{"compound": "LiInN", "space_group": "P-3m1", "method": "r2SCAN", "net magnetization [μ_B/atom]": 0.00}
{"compound": "Ga1 Mg3 Te12 Zn8", "space_group": "#1", "system": "(010) slab", "method": "r2SCAN", "E_surf [J/m²]": 0.38}
{"compound": "O4 Re1 Sr1", "space_group": "#88", "system": "(001) slab", "method": "r2SCAN", "ΔE_ads of undissociated H2 at the r²SCAN level [eV]": -0.10}
{"compound": "C1 Sc2 Se1", "space_group": "#194", "system": "(10-12) slab", "method": "r2SCAN", "ΔE_ads of undissociated NH3 at the r²SCAN level [eV]": -1.38}
{"compound": "Al1 In3 S8 Tl4", "space_group": "#9", "method": "r²SCAN+rVV10", "G-modulus [GPa]": 9, "Young's modulus [GPa]": 26}
{"compound": "Ir2 Mg2 Sc1", "space_group": "#139", "method": "r2SCAN", "ΔEf [eV per atom]": -0.66}
{"compound": "LuZrSn", "space_group": "P4/nmm", "method": "r2SCAN", "compression modulus [GPa]": 82}
{"compound": "NaWS4", "space_group": "P1", "method": "r²SCAN+rVV10", "ΔEf [eV per atom]": -0.77}
{"compound": "Na4Ag2Se", "space_group": "I-42d", "method": "r²SCAN+rVV10", "average volume per atom [Å3/atom]": 24.5}
{"compound": "Co5 Ge1 Ni1 Si1", "space_group": "#11", "method": "r2SCAN", "ΔEf [eV per atom]": -0.13}
{"compound": "Mn2SnO6", "space_group": "P42/mnm", "method": "r2SCAN", "maximum local magnetic moment [μ_B]": 2.46, "spontaneous magnetization [T]": 0.00, "energy advantage of parallel spin alignment over the best alternative arrangement [meV per magnetic atom]": -41}
{"compound": "I1 K2 Mg1 Sb1", "space_group": "#129", "system": "H_i", "method": "the study of a defect (r²SCAN, against HSE06's band edges)", "energy of formation of the defect with the Fermi energy at the gap centre, in the growth limit that favours it [eV]": 1.75}
{"compound": "N2 Ti4 Zn1", "space_group": "#63", "system": "(130) slab", "method": "r2SCAN", "remark": "on (130), next to Ti", "r2SCAN H2O* dissociation barrier [eV]": 0.33, "adsorption energy ΔE_ads of H2O dissociated into neighboring fragments, calculated with r2SCAN [eV]": -2.54, "r²SCAN transition state energy for dissociative chemisorption of H2O [eV]": -0.56}
{"compound": "L12 Fe3Al", "method": "r2SCAN", "density [g/cm3]": 6.70, "formation energy with respect to competing phases [meV per atom]": 12, "cohesive energy of the solid [eV per atom]": 4.58, "density of states at the Fermi energy [per eV per atom]": 0.38, "lab value": "Fe3Al (DO3, Fm-3m): density = 6720 kg/m³ (nominal Fe3Al, alloy listed with about 2.5 wt% Cr and 1 wt% Nb)"}
{"compound": "Ni2GeO4", "space_group": "Fd-3m", "system": "(100) surface", "method": "r²SCAN+U+rVV10", "remark": "about 0.9 eV less on a face of like energy", "semi-local DFT ionization potential (IP) [eV]": 7.52, "depth of the conduction band minimum below the vacuum level in semilocal DFT [eV]": 4.71}
{"compound": "Ag1 Cu2 K1 Na2 P2", "space_group": "#164", "method": "DD-r²SCANH with spin-orbit coupling", "calculated band-gap energy [eV]": 1.19}
{"compound": "Ga2 Hf5 Os6", "space_group": "#139", "method": "r2SCAN", "compression modulus [GPa]": 232}
{"compound": "SrCd3GeS6", "space_group": "Cc", "method": "r2SCAN", "net magnetization [μ_B/atom]": 0.00}
{"compound": "Ir1 Os1 S1 Sb1 Se1 Te1", "space_group": "#7", "method": "r²SCAN+rVV10", "net magnetization [μ_B/atom]": 0.00}
{"compound": "Al3 O12 Pr3 V2", "space_group": "#230", "method": "r2SCAN", "density [g/cm3]": 5.42}
{"compound": "Cs2 I1 N3", "space_group": "#127", "system": "(100) slab", "method": "r²SCAN+rVV10", "E_surf [J/m²]": 0.24}
{"compound": "La4 O28 Rb4 Ta7 Tc1", "space_group": "#8", "method": "r²SCANh", "calculated band-gap energy (incl. SOC) [eV]": 1.66, "density [g/cm3]": 6.74, "formation energy with respect to competing phases [meV per atom]": 21}
{"compound": "O7 Ru2 Y2", "space_group": "#227", "method": "r2SCAN", "G-modulus [GPa]": 97, "Young's modulus [GPa]": 251}
{"compound": "NbGa2", "space_group": "Fddd", "method": "r2SCAN", "average volume per atom [Å3/atom]": 16.5}
{"compound": "Ir3 O14 Pb4 W1", "space_group": "#166", "method": "r2SCAN", "net magnetization [μ_B/atom]": 0.07}
{"compound": "Zn3Ga10Ge3P16", "space_group": "P-43n", "method": "r2SCAN", "compression modulus [GPa]": 86}
{"compound": "Ge6 Hf1 Nb4 Sb5 Ta1 Te1", "space_group": "#99", "method": "r2SCAN", "net magnetization [μ_B/atom]": 0.00}
{"compound": "Lu2 O10 Rb2 Ti3", "space_group": "#7", "method": "r2SCAN", "density [g/cm3]": 6.13, "formation energy with respect to competing phases [meV per atom]": 16, "cohesive energy of the solid [eV per atom]": 6.36}
{"compound": "Hf7 Ni8 Sb4 Sn4", "space_group": "#119", "method": "r²SCAN+rVV10", "net magnetization [μ_B/atom]": 0.00}
{"compound": "Cs1 Ge1", "space_group": "#218", "method": "HSE06", "calculated band-gap energy [eV]": 1.95}
{"compound": "O5 Pt1 Si1 Sr1", "space_group": "#15", "method": "r2SCAN", "ΔEf [eV per atom]": -2.20}
{"compound": "TiNb5C4", "space_group": "C2/m", "method": "r2SCAN", "density [g/cm3]": 7.24, "formation energy with respect to competing phases [meV per atom]": 46, "cohesive energy of the solid [eV per atom]": 7.39, "density of states at the Fermi energy [per eV per atom]": 0.38}